Simulation summary

At the rev-vdW-DF2 level, the reaction of adsorbed TiBr4 with adsorbed H to form adsorbed TiBr3 and adsorbed HBr on the Si-terminated (111) surface of TiSi2 in the C54 structure shows a transition-state Ti–Br bond length for the bond being broken of 4.50 angstrom, a forming Br-H bond distance at the TS of 1.68 angstrom, a magnitude of the imaginary frequency at the transition state in the rigid-slab approximation of 208 cm⁻¹, a q_Bader(ads) at the TS of -0.38 e and an E_ZPE(TS) − E_ZPE(IS) of -0.09 eV.